{"compound": "SrAlGaPo4", "space_group": "I222", "method": "PBEsol", "volume per atom [Å³/atom]": 34}
{"compound": "LiRuF6", "space_group": "P312", "method": "r2SCAN-L", "volume per atom [Å³/atom]": 12}